Q: What does HSE06 give for the (11-20) surface of Fe3Co2Ni in P3m1 (3.7 Å film) (remark: not the ground state; doubtful: the cells may be in different spin or electronic states, so their differences needn't come from the stated change)?
A: The density of states within about 0.2 eV of the Fermi level is 0.236 states/eV per atom and the spin polarisation near the Fermi level is -20.27 %.

Q: What does HSE06 give for the (100) surface of EuFeO3 in Pnma (10.7 Å film) (remark: not the ground state; doubtful: the run may have ended in a false, metastable or unconverged electronic or spin state)?
A: The work function is 4.78 eV.

Q: What does r2SCAN+rVV10 give for Mn substituting for Ti in ZrTi2V3C6 in C2/m (1 in 4)?
A: The density of states within about 0.4 eV of the Fermi level is 0.405 states/eV per atom, the spin polarisation near the Fermi level is -6.56 %, the net spin moment of the cell is 0.680 μB and the largest spin moment on one atom is 2.515 μB.

Q: What does HSE06+D3 give for a two-dimensional structure of Mo2Nb2O11 in #166 (1L nanosheet) (remark: doubtful)?
A: The hole mass (harmonic mean over directions) is 1.433 m_e.

Task: estimate the r2SCAN+rVV10 result for Ni2CaSiAs(100) surface in #107 (6.0 Å slab).
Answer: density of states within about 0.2 eV of the Fermi level 0.593 states/eV per atom

Q: What does PBEsol give for Mo6WNb2(100) surface in #12 (12.1 Å slab)?
A: The surface energy is 3.35 J/m².

Q: What does PBEsol give for a P dopant on a S site (P(S)) (site 2 of 6) in a sheet of MoW4S6Te4 (sublattice concentration 1/18) (remark: doubtful)?
A: The electron affinity is 4.80 eV.

Q: What does r2SCAN+SOC give for a neutral Zr vacancy (V(Zr)) (site 1 of 5) in NbZr5HfN7 in #160 (pure-element reservoirs, 42-atom supercell) (remark: doubtful: it includes the strain energy of another functional's geometry)?
A: The defect formation energy is 2.03 eV.

Q: What does r2SCAN+rVV10 give for NiCu3Ru2W2 in #69?
A: The density of states within about 0.4 eV of the Fermi level is 0.692 states/eV per atom.

Q: What does r2SCAN+SOC give for a neutral Sr vacancy (V(Sr)) (site 3 of 3) in Zn2Sr3Ba in #12 (pure-element reservoirs, 36-atom supercell) (remark: doubtful: it includes the strain energy of another functional's geometry)?
A: The defect formation energy is 1.17 eV.

Task: estimate the PBEsol result for Ba3NF3(010) surface in #11 (6.0 Å slab).
Answer: ionization potential 3.14 eV

Q: What does HISS+SOC give for ZnPbTe2 in #156?
A: The mean electron mass is 0.11 electron masses.

Task: estimate the r2SCAN result for the (010) surface of La3PtCu in C2/m (4.0 Å film).
Answer: density of states within about 0.2 eV of the Fermi level 1.420 states/eV per atom

Task: estimate the HSE06 result for a (110) film of CdSiSb2 (about 9 Å thick (on the ordered crystal's own axes), with P for the outermost Sb).
Answer: computed smallest direct gap 1.066 eV

Q: What does HSE12s give for the (010) surface of SrAgAl2Si in Imm2 (8.8 Å film) (remark: doubtful: it includes the strain energy of another functional's geometry)?
A: The surface energy is 0.91 J/m².

Task: estimate the BLYP result for Zn3Ca2Sr(110) surface in #123 (10.4 Å slab).
Answer: density of states within about 0.2 eV of the Fermi level 0.760 states/eV per atom

Q: What does r2SCAN give for Zr6C5(110) surface in #12 (14.2 Å slab)?
A: The mean distance to the nearest neighbour is 2.222 Å, the distance between the film's outermost nuclei is 13.27 Å and the shortest distance between two atoms is 2.114 Å.

Q: What does PET-OMat-S (machine-learned potential) give for Zn3BeS4(100) surface in #121 (13.1 Å slab)?
A: The surface energy is 1.20 J/m².

Q: What does r2SCAN give for the (100) surface of CdSnZn2Te4 in I-4 (16.3 Å film)?
A: The ionization potential is 5.26 eV.

Task: estimate the HSE06 result for the (010) surface of Ag2SnSe3 in Imm2 (12.6 Å film) (remark: doubtful: it includes the strain energy of another functional's geometry).
Answer: surface energy 0.15 J/m²

Q: What does r2SCAN give for a neutral Mn-on-Ca antisite in CaMnF6 in R-3 (32-atom cell, from the pure elements)?
A: The defect formation energy is 3.82 eV.

Task: estimate the HSE06 result for the (010) surface of α-HGaO2 in Pnma (5.9 Å film).
Answer: electron affinity 3.71 eV

Q: What does HSE06 give for tricalcium silicate in #186?
A: The computed widest gap near the Fermi level is 4.367 eV and the computed gap between filled and empty levels is 4.367 eV.

Q: What does r2SCAN give for CoFeLa2CGe2(010) surface in #8 (4.0 Å slab) (remark: doubtful)?
A: The work function is 3.32 eV.